First-principles data

When a (110)-oriented Ni3ZnAl2 surface in P4/mmm (6.1 Å thick layer) is calculated with MACE-MPA-0 (machine-learned potential), the E_surf is 1.50 J m⁻².
When a (101)-oriented NbRu3Ge2 surface in P4/mmm (11.4 Å thick layer) is calculated with vdW-DF-cx (remark: doubtful: it includes the strain energy of another functional's geometry), the E_surf is 2.44 J m⁻².
We ran vdW-DF2 on the (001) surface of MgSc6Ir5 in Immm (20.6 Å film) (remark: doubtful: it includes the strain energy of another functional's geometry) and found that its E_surf is 1.35 J m⁻².
We ran DFT-PBEsol on a (11-20)-oriented SrMgCu2Zn2 surface in P-3m1 (8.6 Å thick layer) and found that its E_surf is 1.03 J m⁻².
We ran DFT (r2SCAN) on a (101)-oriented Zr4NiBi2 surface in I4/mcm (6.9 Å thick layer) and found that its E_surf is 1.44 J m⁻².
We ran hybrid DFT (HSE06) on the (001) facet of MnO2 (manganese(IV) oxide) in Fd-3m (6.0 Å thick layer) (remark: not the ground state) and found that its E_surf is 1.16 J m⁻².
When the (110) surface of Zr4NbZn5 in P4/mmm (9.5 Å film) is calculated with HSEsol (remark: doubtful: it includes the strain energy of another functional's geometry), the E_surf is 1.91 J m⁻².
We ran HSE03 on a (001)-oriented YNiGe2 surface in Cmcm (4.1 Å thick layer) (remark: doubtful: it includes the strain energy of another functional's geometry) and found that its E_surf is 1.24 J m⁻².
We ran mBEEF on the (10-10) facet of KN3 (potassium azide) in R-3m (10.7 Å thick layer) (remark: doubtful: it includes the strain energy of another functional's geometry) and found that its E_surf is 0.37 J m⁻².
We ran DFT (LDA) on a (10-10)-oriented Sr2MgS3 surface in P-3m1 (10.5 Å thick layer) (remark: doubtful: it includes the strain energy of another functional's geometry) and found that its E_surf is 1.12 J m⁻².
We ran PET-OMat-S (machine-learned potential) on a (110)-oriented RbUAuTe3 surface in Cmcm (12.5 Å thick layer) and found that its E_surf is 0.32 J m⁻².
We ran HISS on a (010)-oriented MoSi3C4 surface in Cm (4.6 Å thick layer) (remark: doubtful: it includes the strain energy of another functional's geometry) and found that its E_surf is 2.26 J m⁻².
We ran hybrid DFT (HSE06) on a (101)-oriented Ti3FeRh2 surface in P4/mmm (5.6 Å thick layer) (remark: doubtful: it includes the strain energy of another functional's geometry) and found that its E_surf is 2.51 J m⁻².
We ran DFT-PBEsol on a (100)-oriented Pd3InSn surface in C2/m (19.4 Å thick layer) and found that its E_surf is 1.05 J m⁻².
We ran DFT (r2SCAN) on the (010) surface of Hf4RhPd in Cmmm (10.5 Å film) and found that its E_surf is 2.61 J m⁻².
We ran PET-OMAD-S (machine-learned potential) on a (100)-oriented Hf2TaMoSi2 surface in Pmn2_1 (7.0 Å thick layer) and found that its E_surf is 2.75 J m⁻².